Simulation summary

At the r2SCAN-D4/SMD//B3LYP-D4 level, the aqueous cleavage of the Ti-O bond of Ti(OH)3-OTi(OH)3 (a cluster model of TiO2) by NH2OH (by its O) (3 further explicit waters, etchant at 1 mol/L, direct path with no adduct) (remark: this method missed its lab check; includes the metal's uptake of water; the metal may hold too few waters; forms with a further bridge, which can be much lower, were left out) shows a ΔG_RC relative to isolated reactants (T = 25 °C) of -10.8 kJ mol⁻¹ and a ΔG of the product complex vs. separated reactants (25 °C) of 26.3 kJ mol⁻¹.

According to LC-ωPBE-D3(BJ)/SMD//B3LYP-D4, the aqueous cleavage of the Ge-H bond of Ge(OH)3-H by OH⁻ (3 further explicit waters, etchant at 1 mol/L, associative path) (remark: this method missed its lab check) has a ΔG_RC relative to isolated reactants (T = 25 °C) of 12.5 kJ mol⁻¹, a G(TS1) − G(separated reactants) for Ge–O bond formation with H transfer at 25 °C of 36.6 kJ mol⁻¹, a ΔG(INT1, adduct) at 25 °C relative to separated reactants of 15.8 kJ mol⁻¹, a G_rel(TS2) at 25 °C (Ge–H bond rupture, isolated reactants = 0) of 100.8 kJ mol⁻¹, a Gibbs energy of the 2nd intermediate with respect to the infinitely separated reactants at 25 °C (bond ruptured, new group attached to the centre) of 88.1 kJ mol⁻¹ and a ΔG(TS3, H transfer) vs. separated reactants at 25 °C of 92.4 kJ mol⁻¹.

According to PBE0-D3(BJ)/SMD//B3LYP-D4, the Si–Si bond-breaking reaction between OH⁻ and SiH2(OH)-Si(GeH3)3, a cluster model for SiGe, in water (3 extra explicit H2O, [etchant] = 1 M, associative pathway) (remark: this method missed its lab check) has a ΔG_RC relative to isolated reactants (T = 25 °C) of -12.7 kJ mol⁻¹, a ΔG of TS1 for Si-O bond formation at 25 °C with respect to the separate reactants of 45.6 kJ mol⁻¹, a ΔG(INT1, adduct) at 25 °C relative to separated reactants of 17.9 kJ mol⁻¹, a Gibbs energy of the 2nd intermediate with respect to the infinitely separated reactants at 25 °C (bond ruptured, new group attached to the centre) of -29.2 kJ mol⁻¹, a ΔG(TS3, H transfer) vs. separated reactants at 25 °C of -13.3 kJ mol⁻¹ and a ΔG of the product complex vs. separated reactants (25 °C) of -74.6 kJ mol⁻¹.

According to LC-ωPBE-D3(BJ)/SMD//B3LYP-D4, the aqueous cleavage of the Ga-P bond of Ga(OH)2(H2O)-PH2 (a cluster model of GaP) by OH⁻ (4 further explicit waters, etchant at 1 mol/L, hydrolysis) (remark: this method missed its lab check; includes the metal's uptake of water; the metal may hold too few waters) has a ΔG_RC relative to isolated reactants (T = 25 °C) of -50.7 kJ mol⁻¹, a Gibbs energy of the intermediate relative to the separated reactants (with the bond broken and no new group other than water on the metal, 25 °C) of 25.9 kJ/mol and a ΔG of the product complex vs. separated reactants (25 °C) of -58.3 kJ mol⁻¹.